Simulation summary

formula  space group  system  theory  density of states within about 0.4 eV of the Fermi level [states/eV per atom]
MoSiTa  P-62m, #189  -  optB88-vdW  0.388
La2Pd5Zn2  P4/mmm  Ba substituting for La (16-fold site), 1 in 8  r2SCAN meta-GGA  0.395
Zr4Ag  I4/mmm  -  GGA-PBEsol  0.951
InTi3  Pm-3n, #223  -  GGA-PBEsol  1.397
AlAu6La2  P-3m1, #164  neutral Au self-interstitial, 27-site supercell  r2SCAN meta-GGA  0.458
Hf6NiSi2  P-62m, #189  -  GGA-PBEsol  0.856
Rh3Ti  Pm-3m, #221  Bi-on-Ti substitution, 25% Bi-doped  r2SCAN meta-GGA  0.732
Cu2Se3SnTeZn  Cm, #8  -  r2SCAN+rVV10  0.126